{"formula": "Aurivillius-phase SrBi2Ta2O9", "sg": "No. 36", "case": "Si at the Bi position (Si_Bi)", "xc": "DD-RSH-CAM", "nearest-neighbor Si-O distance (charge state +1) [angstrom]": 1.61, "Si displacement from the ideal lattice site, charge state +1 [angstrom]": 1.89}
{"formula": "MgAl2O4 spinel", "sg": "No. 227", "case": "Si at the O position (Si_O)", "xc": "HSE06", "remark": "this charge state isn't settled", "nearest-neighbor Si-O distance (charge state +5) [angstrom]": 1.75, "Si displacement from the ideal lattice site, charge state +5 [angstrom]": 2.17, "nearest-neighbor Si-O distance (charge state +4) [angstrom]": 1.77, "Si displacement from the ideal lattice site, charge state +4 [angstrom]": 1.34, "nearest-neighbor Si-Al distance (charge state +1) [angstrom]": 2.45, "Si displacement from the ideal lattice site, charge state +1 [angstrom]": 0.68}
{"formula": "rhombohedral BaTiO3", "sg": "No. 160", "case": "Si at the O position (Si_O)", "xc": "DD-RSH-CAM", "remark": "this charge state isn't settled", "nearest-neighbor Si-O distance (charge state 0) [angstrom]": 1.72, "Si displacement from the ideal lattice site, charge state 0 [angstrom]": 0.47, "nearest-neighbor Si-Ti distance (charge state -2) [angstrom]": 2.24, "Si displacement from the ideal lattice site, charge state -2 [angstrom]": 0.08}